ordered Sc0.5In0.5N (P3m1, #156), -1.5% uniaxial strain along [1-100] by AM05 => volume 14.7 Å³ per atom
Sn3As2P (C2/m, #12) by SCAN+rVV10 => volume 27.2 Å³ per atom
Ta5Cr (C2/m, #12), -1% uniaxial strain along [001] by r²SCAN => volume 16.9 Å³ per atom
CaCdZnO3 (P2_1/m, #11) by HSE => volume 12.2 Å³ per atom